First-principles data

[RPBE] PtAl₂ in #225, complex of N at an interstitial site and a vacancy on the Al sublattice (remark: not checked against measurements; a lower pair with a displaced host atom isn't counted; only metastable, as the same atoms are lower as a pair): relative formation energy of N (most stable site = 0) under extreme Pt-rich conditions, at which a native defect forms at no energy cost = 1.57 eV, relative formation energy of N (most stable site = 0) under extreme Al-rich conditions, at which a native defect forms at no energy cost = 3.31 eV, relative formation energy of N (most stable site = 0) at chemical potentials midway between the two limits = 2.26 eV
[RPBE] Al₃Lu in #221, complex of N at an interstitial site and a vacancy on the Al sublattice (remark: not checked against measurements): relative formation energy of N (most stable site = 0) under extreme Al-rich conditions, at which a native defect forms at no energy cost = 1.01 eV, relative formation energy of N (most stable site = 0) under extreme Lu-rich conditions, at which a native defect forms at no energy cost = 0.00 eV, relative formation energy of N (most stable site = 0) at chemical potentials midway between the two limits = 0.39 eV
[RPBE] Al₂Y in #227, complex of N at an interstitial site and a vacancy on the Al sublattice (remark: not checked against measurements): relative formation energy of N (most stable site = 0) under extreme Al-rich conditions, at which a native defect forms at no energy cost = 2.02 eV, relative formation energy of N (most stable site = 0) under extreme Y-rich conditions, at which a native defect forms at no energy cost = 0.86 eV, relative formation energy of N (most stable site = 0) at chemical potentials midway between the two limits = 1.44 eV
[GGA-PBEsol] Al₃Ni in #62, complex of N at an interstitial site and a vacancy on the Al sublattice, 4c-site Al vacancy (remark: not checked against measurements; a lower pair with a displaced host atom isn't counted; a host atom left its site as it relaxed): relative formation energy of N (most stable site = 0) under extreme Al-rich conditions, at which a native defect forms at no energy cost = 2.61 eV, relative formation energy of N (most stable site = 0) under extreme Ni-rich conditions, at which a native defect forms at no energy cost = 1.26 eV, relative formation energy of N (most stable site = 0) at chemical potentials midway between the two limits = 1.57 eV